Computed values

We ran r2SCAN+rVV10 on La₆FeCl₁₁ in C2/m and found that its m_h* (∥ c) is 7.1 m₀.
When NaTlTeF₆ in P3̄1c is calculated with r2SCAN shifted to the HSE06 gap, the long-wavelength index of refraction is 1.64, the electronic contribution to the dielectric constant is 2.69, the refractive index at 589 nm is 1.68, the long-wavelength Δn is 0.002, the birefringence (λ = 589 nm) is 0.008 and the Abbe number is 24.
When Ag₈AuTe₆ in R3̄ is calculated with r2SCAN+rVV10, the minimum silver–tellurium bond distance d_min is 2.78 Å, the closest Ag–Ag contact distance is 2.80 Å and the minimum gold–tellurium bond distance d_min is 2.89 Å.
When BaSr₂Y₂Cu₂PtO₁₀ in Cm is calculated with r2SCAN shifted to the HSE06 gap, the threshold energy for direct absorption of 1 per micrometer is 3.68 eV, the calculated blueshift of the absorption onset from the bandgap is 0.17 eV, the threshold energy for direct absorption of 10 per micrometer is 5.27 eV, the direct-transition absorption coefficient α(589 nm) is 0.00 per μm and the ideal PCE at 0.5 μm absorber thickness (direct transitions only) is 0.6 %.